Calculated properties

NiAuBi₂ [P-3m1, No. 164] by r2SCAN → Bi quadrupolar coupling constant CQ (absolute value) 49.8 MHz, highest nuclear quadrupole resonance frequency of bismuth 8.30 MHz